Simulation summary

Formula	Space group	Theory	Zn 3d electron count per atom (filled states)	Occupied Zn 3d band center relative to the Fermi level [eV]
LaAg6Zn2	P4/mmm	DFT (r2SCAN)	10	-7.50